Calculated properties

HSE06 gives the orthorhombic magnesium selenite (100) surface (space group Pnma) (5.9 Å thick layer) an E_surf of 0.53 J/m². HSE06 predicts that a neutral calcium monovacancy (VCa) in cubic Ag₅Ca (space group F4̄3m) (supercell size: 24 atoms) (remark: doubtful) has a N(E) within ~0.4 eV of EF of 0.233 states/eV per atom. LDA predicts that the hexagonal Ni₂W (101̄0) surface (space group P6/mmm) (3.5 Å thick layer) (remark: doubtful: it includes the strain energy of another functional's geometry) has an E_surf of 3.41 J/m². vdW-DF-cx gives monoclinic nickel phosphorus triselenide (space group C2/m) (remark: not the ground state; doubtful: the moment doesn't fit the electron count, so bands are partly filled on this k-mesh) a largest local magnetic moment (spin contribution) of 1.035 μB. r2SCAN+rVV10 gives Ru2CoNiAl4 (space group Cmmm) a calculated VBM–CBM gap of 0.00 eV. PBEsol gives tetragonal CoFe₅MnNi₅ (space group P4mm) a unit-cell edge length a of 2.453 angstrom and a lattice parameter c of 21.17 angstrom. HISS+SOC gives the orthorhombic Br₂CaClK (110) surface (space group Cmcm) (12.1 Å thick layer) a calculated VBM–CBM gap of 5.69 eV. PBEsol gives a neutral N vacancy (site 2 of 3) in Hf5TiN5 (space group C2/m) (33-atom cell, from the pure elements) a formation energy E_f of 3.45 eV. r²SCAN gives neutral interstitial nickel (Niᵢ) in tetragonal C₂ClCsN₂Ni (space group I4/mmm) (supercell size: 28 atoms) a total spin moment per cell of 4.002 μB and a largest local magnetic moment (spin contribution) of 1.610 μB. r2SCAN+D3(BJ)+SOC gives the cubic IrRhSiZn (110) surface (space group F4̄3m) (10.4 Å thick layer) an E_surf of 1.78 J/m². MGGAC gives monoclinic Rb₂Se₅ (space group C2/m) a calculated VBM–CBM gap of 1.72 eV. HSE06 gives a neutral Ta vacancy (3-fold site) in Hf2Ta2C3 (space group R3m) (28-atom cell, from the pure elements) (remark: doubtful: it includes the strain energy of another functional's geometry) a formation energy E_f of 4.67 eV. BEEF-vdW gives VPd6Sb (space group P4/mmm) a N(E) within ~0.4 eV of EF of 0.803 states/eV per atom, a spin polarization near EF of 46.90 % and a largest local magnetic moment (spin contribution) of 1.580 μB. HSE06 predicts that the orthorhombic Fe₃MnPdPt (110) surface (space group Pmm2) (6.4 Å thick layer) has a calculated VBM–CBM gap of 0.00 eV. r²SCAN gives cobalt at the iridium position (CoIr) in cubic CrIr₃ (space group Pm3̄m) (1 in every 24 substituted) (remark: doubtful) a N(E) within ~0.4 eV of EF of 0.707 states/eV per atom, a spin polarization near EF of 33.58 %, a total spin moment per cell of 10.69 μB and a largest local magnetic moment (spin contribution) of 2.430 μB. MGGAC predicts that As4Te3S3 (space group Cm) (remark: doubtful) has a hole eff. mass (directional harmonic avg.) of 0.819 m0. PBEsol gives Sr2TeH2 (space group C2/m) (remark: doubtful: it relaxed to a cell whose proportions differ from the given one's by over 8%) a hole eff. mass (directional harmonic avg.) of 0.595 m0. LDA gives the tetragonal AuCuHfTi (110) surface (space group P4mm) (4.6 Å thick layer) an E_vac − EF of 4.12 eV. rVV10 gives a nanosheet of trigonal nickel selenide (space group P3̄m1) (layer count 1) a N(E) within ~0.2 eV of EF of 0.894 states/eV per atom. PBEsol predicts that rhombohedral AlMo₄Nb₂Ti (space group R3̄m) has a N(E) within ~0.2 eV of EF of 0.925 states/eV per atom, a G_VRH of 62.30 GPa, an isotropic Young's modulus in the Voigt–Reuss–Hill (VRH) scheme of 169.9 GPa, an elastic stiffness c11 of 292.1 GPa, an elastic stiffness c12 of 176.4 GPa and an elastic stiffness c13 of 151.3 GPa. HSE06 predicts that the (110) surface of MnFe3Ni (space group I4mm) (7.9 Å film) has a N(E) within ~0.2 eV of EF of 0.232 states/eV per atom, a spin polarization near EF of -14.40 % and a largest local magnetic moment (spin contribution) of 3.715 μB. PBEsol gives orthorhombic Al₅Co₄Ru (space group Cmmm) a formation energy from the elements of -0.63 eV atom⁻¹. r²SCAN gives a thin film exposing the (101̄0) face of Ga₂Mg₆Mn (around 14 Å in thickness, indices relative to the ordered structure's axes) (remark: not the ground state) a N(E) within ~0.2 eV of EF of 0.477 states/eV per atom, a spin polarization near EF of -25.25 % and a largest local magnetic moment (spin contribution) of 3.876 μB. AM05 gives monoclinic Ag₂Li₃O₄ (space group C2/m) a N(E) within ~0.4 eV of EF of 0.439 states/eV per atom. PBEsol predicts that tin at the tantalum position (SnTa) in orthorhombic tantala (space group Cmmm) (x_Sn = 25%) (remark: doubtful) has a total spin moment per cell of 0.439 μB and a largest local magnetic moment (spin contribution) of 0.068 μB. LAK gives Y2MoWAs6 (space group Pm) (remark: doubtful: it includes the strain energy of another functional's geometry) a ΔH_mix relative to YWAs₃ (P21/m) and YMoAs₃ (P21/m) of 0.211 meV atom⁻¹. r²SCAN gives the tetragonal IrV₈ (110) surface (space group I4/mmm) (18.8 Å thick layer) a N(E) within ~0.2 eV of EF of 1.065 states/eV per atom. PBEsol gives Ti2CuAl (space group P3m1) a N(E) within ~0.4 eV of EF of 0.923 states/eV per atom. rVV10 predicts that monoclinic BrCl₂LiMg (space group P2₁/m) has a calculated VBM–CBM gap of 4.62 eV. LDA gives hexagonal InZr₃ (space group P6₃/mmc) a N(E) within ~0.2 eV of EF of 0.992 states/eV per atom. r²SCAN predicts that gold at the silver position (AuAg) (4-fold site) in tetragonal Ag₅CaF₈ (space group I4̄) (1 in every 10 substituted) has a N(E) within ~0.4 eV of EF of 0.208 states/eV per atom. r²SCAN predicts that rhombohedral Ni₂RhSc₄Zn (space group R3̄m) has a N(E) within ~0.4 eV of EF of 0.613 states/eV per atom.